Simulation summary

RPBE//r2SCAN+rVV10 run on Si(111), with one Cl on each top Si atom, after replacing 5.2 Cl per nm² by F, removal of one surface atom as SiF2(g), 1.15 nm² cell (remark: not checked against measurements; an upper bound; its electronic state is in doubt) finished: removal energy at the easiest site found, with any ligands taken from the surface = 3.96 eV
r2SCAN with half a core hole run on low-density non-crystalline InGaZnO4 (mass density 4.75 g/cm³), mean spectrum of 32 random O atoms, pristine, broadened by 1 eV, energies aligned to the experimental peak of ZnO (remark: such values missed their lab check; a learned potential made the glass) finished: onset energy of the oxygen K-edge NEXAFS spectrum at the 0.25 Mb level = 531.73 eV, intensity-weighted mean energy of the O K-edge absorption (528–548 eV) = 538.82 eV, O K-edge NEXAFS peak energy (sole peak) = 536.7 eV
rev-vdW-DF2 run on H2 adsorbed on Ru(0001) precovered with 1.3 dmbd per nm², 1.59 nm² cell, dmbd: 2,3-dimethylbutadiene finished: net charge of the adsorbed species by Bader analysis = -0.09 e, adsorbate-induced work function change = -0.07 eV, highest harmonic vibrational frequency of the adsorbate = 2107 cm-1
optB88-vdW//rev-vdW-DF2 run on the reaction Al(CH3)2ClI* → Al(CH3)2I* + Cl* on Al-terminated Al3Ti(110) (remark: the same calculation in rev-vdW-DF2 missed its lab check; a lower path, on which other bonds change too, may exist) finished: ETS − EIS, with the adsorbed reactant as initial state = 0.75 eV